Simulation summary

We ran DFT (r2SCAN) on the zirconium indium carbide Zr6In2C in #225 and found that its modulus of rigidity is 33 GPa and its modulus of elasticity is 91 GPa.
When ScGaO3 in P63cm is calculated with DFT (r2SCAN), the modulus of rigidity is 92 GPa and the modulus of elasticity is 239 GPa.
We ran DFT (r2SCAN) on Na5SiP3 in #14 and found that its modulus of rigidity is 19 GPa and its modulus of elasticity is 48 GPa.
When ordered Mg0.5Hg0.5Te in #156 is calculated with r²SCAN+rVV10, the modulus of rigidity is 13 GPa and the modulus of elasticity is 34 GPa.
We ran DFT-PBEsol on the lutetium beryllium aluminum oxide LuBeAlO4 in #62 and found that its modulus of rigidity is 92 GPa and its modulus of elasticity is 238 GPa.
We ran DFT (r2SCAN) on the mercury osmium oxide HgOsO4 in #65 and found that its modulus of rigidity is 33 GPa and its modulus of elasticity is 90 GPa.
We ran r²SCAN+rVV10 on CsGe4BSe10 in #82 and found that its modulus of rigidity is 8 GPa and its modulus of elasticity is 21 GPa.
When GaMgBaLiSiN4 in #82 is calculated with r²SCAN+rVV10, the modulus of rigidity is 79 GPa and the modulus of elasticity is 196 GPa.
We ran r²SCAN+U+rVV10 on CuRe2O8 in P-1 and found that its modulus of rigidity is 16 GPa and its modulus of elasticity is 39 GPa.
When the scandium molybdenum oxide ScMo2O6 in #4 is calculated with r²SCAN+U, the modulus of rigidity is 96 GPa and the modulus of elasticity is 250 GPa.
When the lithium aluminum telluride LiAlTe2 in #115 is calculated with r²SCAN+rVV10, the modulus of rigidity is 14 GPa and the modulus of elasticity is 38 GPa.
We ran DFT (r2SCAN) on cubic perovskite ZrSrO3 and found that its modulus of rigidity is 98 GPa and its modulus of elasticity is 245 GPa. Measurements on ZrSrO3 (perovskite, Pnma) find a Young's modulus of 169.5 GPa (ceramic, pressureless sintered, nanoindentation).
When the rhodium gallium arsenide Rh2GaAs in #31 is calculated with r²SCAN+rVV10, the modulus of rigidity is 69 GPa and the modulus of elasticity is 183 GPa.
We ran DFT (r2SCAN) on the nickel aluminum silicide Ni7Al6Si2 in #166 and found that its modulus of rigidity is 85 GPa and its modulus of elasticity is 220 GPa.
When the lead nickel oxide PbNiO3 in #161 is calculated with r²SCAN+U, the modulus of rigidity is 69 GPa and the modulus of elasticity is 180 GPa.
When HfSb2O7 in C2/c is calculated with DFT (r2SCAN), the modulus of rigidity is 94 GPa and the modulus of elasticity is 238 GPa.
We ran DFT (r2SCAN) on the tungsten ruthenium nitride W2RuN in #194 and found that its modulus of rigidity is 154 GPa and its modulus of elasticity is 403 GPa.
We ran DFT (r2SCAN) on the sodium iridium oxide Na2Ir3O9 in #63 and found that its modulus of rigidity is 43 GPa and its modulus of elasticity is 109 GPa.
When intermetallic MnNi2 in #71 is calculated with DFT (r2SCAN), the modulus of rigidity is 82 GPa and the modulus of elasticity is 211 GPa.
We ran DFT (r2SCAN) on Nb2SiC in #194 and found that its modulus of rigidity is 117 GPa and its modulus of elasticity is 298 GPa.
When defect pyrochlore AgSbO3 is calculated with DFT (r2SCAN), the modulus of rigidity is 74 GPa and the modulus of elasticity is 191 GPa.
When the beryllium platinum bromide BePtBr6 in #1 is calculated with DFT (r2SCAN), the modulus of rigidity is 4 GPa and the modulus of elasticity is 11 GPa.
When B1 CrN is calculated with DFT (r2SCAN), the modulus of rigidity is 193 GPa and the modulus of elasticity is 467 GPa. When it is measured, the Young's modulus is 400 GPa (B1-NaCl).
We ran DFT (r2SCAN) on the niobium vanadium sulfide Nb4VS4 in #87 and found that its modulus of rigidity is 62 GPa and its modulus of elasticity is 162 GPa.